Calculated properties

formula	symmetry	method	result
V4Ga2C	Fd-3m	r2SCAN	g(E_F) 0.36 per eV per atom
Li₂PbCeBr₈	P-1	r2SCAN+rVV10 shifted to the HSE06 gap	theoretical energy difference ΔE (absorption onset minus band gap) 0.25 eV; optical absorption edge at 10 μm⁻¹ (direct transitions only) 2.79 eV; optical absorption coefficient for vertical transitions at a wavelength of 589 nm 2.6 per μm; ideal solar cell efficiency for a 0.5 μm thick absorber with direct absorption only 18.8 %
C₇H₇BrN₂O	P2₁	HSE06	theoretical direct gap E_g^dir 4.79 eV; theoretical energy gap including spin-orbit interaction 4.59 eV
Ba₃NpS₆	R-3c	r2SCAN+rVV10 shifted to the HSE06 gap	ordinary refractive index at 589 nm 2.91; real part of the refractive index for E ∥ c at 589 nm 2.61
BaSr2Ga	I4/mmm	r2SCAN	average partial charge on barium by Bader partitioning 0.89 e; average partial charge on strontium by Bader partitioning 0.44 e; average partial charge on gallium by Bader partitioning -1.77 e
KYTe2	R-3m	r2SCAN+rVV10	EFG tensor eigenvalue V_zz for Te -0.50 ×10²¹ V/m²; η_Q(Te) 0.00
Zn₂(TeO₃)F₂	Pnma	r2SCAN	electron DOS mass m_de 5.2 m0; effective density of states in the conduction band at 300 K 3e+20 per cm³; energy separation between the two lowest conduction bands 0.00 eV; hole effective mass 4.2 m0; density of states effective mass of holes 12 m0; effective density of states at the valence band edge at 300 K 1e+21 per cm³
Sc₃Ni₇B₂	P6₃/mmc	r2SCAN	bare conduction-electron plasma energy E_p 3.11 eV; unscreened plasma energy (minimum over polarisation directions) 2.64 eV; energy of the lowest plasmon mode 9.86 eV; plasmonic figure of merit −ε′/ε″ at 633 nm 0.31; percentage of solar radiation absorbed by an opaque slab 38 %; visible transmittance T_vis at a film thickness of 10 nm 24 %
Ba20RhRu11O48	Pm	r2SCAN	magnetic moment 0.04 Bohr magnetons per atom
AlGeTe	R-3m	r2SCAN + SOC	valence-band spin-splitting energy 0.00 meV; linear-in-k valence-band spin-splitting parameter 0.00 eV Å; conduction-band spin splitting 0.00 meV; CB spin-splitting coefficient α 0.00 eV Å
ZrTiPt	Imma	r2SCAN	g(E_F) 0.68 per eV per atom
Ca2LuTaO6	P21/c	r2SCAN	Lu NQCC (absolute value) 473 MHz; position of the highest-frequency peak in the lutetium NQR spectrum 96.2 MHz; EFG tensor eigenvalue V_zz for Ta 5.75 ×10²¹ V/m²; η_Q(Ta) 0.91; Ta NQCC (absolute value) 441 MHz; position of the highest-frequency peak in the tantalum NQR spectrum 86.2 MHz
PbLuAuS3	Cmcm	r2SCAN	mean atoms-in-molecules (AIM) basin volume for Pb 24.5 Å³; mean atoms-in-molecules (AIM) basin volume for Lu 14.0 Å³; mean atoms-in-molecules (AIM) basin volume for Au 25.3 Å³; mean atoms-in-molecules (AIM) basin volume for S 27.7 Å³
RbCaSb	P4/nmm	r2SCAN+rVV10	shortest Ca–Sb distance 3.15 Å; shortest Rb–Sb distance 3.69 Å
K₃LiCu₂F₉	P-3m1	HSE06	theoretical electronic band gap 1.03 eV
CaCdSn	P-62m	r2SCAN	bulk modulus 48 GPa
CsRbTiTe3	C2/m	r2SCAN+rVV10	heat of formation -1.11 eV/atom
Ba6RhN	C2/m	r2SCAN+rVV10	average partial charge on barium by Bader partitioning 0.62 e; average partial charge on rhodium by Bader partitioning -1.88 e; average partial charge on nitrogen by Bader partitioning -1.84 e
LaCoSi₂	R-3m	r2SCAN	mean atoms-in-molecules (AIM) basin volume for La 22.6 Å³; mean atoms-in-molecules (AIM) basin volume for Co 15.4 Å³; mean atoms-in-molecules (AIM) basin volume for Si 16.9 Å³
MgIn₂Bi₂	Cm	r2SCAN+rVV10	spectral reflectance R(λ) at 450 nm 64 %; spectral reflectance R(λ) at 550 nm 65 %; spectral reflectance R(λ) at 633 nm 63 %; spectral reflectance R(λ) at 650 nm 63 %
La₂ZnSnS₅	Cmc2₁	r2SCAN	bulk modulus 66 GPa
MnPt6In	Fm-3m	r2SCAN	Fermi-level density of states g(E_F) in the presence of SOC 0.90 per eV per atom
LaZr₄S₈	R-3m	r2SCAN	shortest Zr–S distance 2.57 Å; shortest La–S distance 2.85 Å
Au2F5	C2/c	r2SCAN	density of states effective mass of holes 3.0 m0; effective density of states at the valence band edge at 300 K 1.3e+20 per cm³; ΔE to next VB (same spin) 0.11 eV
Ca₃Ge₂Si₂	C2/m	r2SCAN	interband ε_2 averaged over 800–2500 nm 18
SnN₂F₂	Cm	r2SCAN+rVV10	average partial charge on tin by Bader partitioning 1.61 e; average partial charge on nitrogen by Bader partitioning -0.01 e; average partial charge on fluorine by Bader partitioning -0.80 e
Tl2SrCu2F7	I4/mmm	HSE06	largest unsigned sphere-projected magnetic moment among copper sites 0.43 μ_B
Na₂PbNpS₄	P2/m	r2SCAN	sulfur 3p occupation number per atom 4.7; occupied S 3p band centre relative to the VBM -2.29 eV
Zr7Ir3	P63mc	r2SCAN	interband ε_2 averaged over 800–2500 nm 54
Rb2WBr2F4	I4/mmm	r2SCAN+U+rVV10 shifted to the HSE06 gap	ordinary refractive index at 589 nm 1.68; real part of the refractive index for E ∥ c at 589 nm 1.88
Y₄AgZnAl₂	R-3m	r2SCAN	spectral reflectance R(λ) at 450 nm 51 %; spectral reflectance R(λ) at 550 nm 50 %; spectral reflectance R(λ) at 633 nm 54 %; spectral reflectance R(λ) at 650 nm 54 %
Y₃PtAgAuIn₃	P-6	r2SCAN	In NQCC (absolute value) 151 MHz; position of the highest-frequency peak in the indium NQR spectrum 25.0 MHz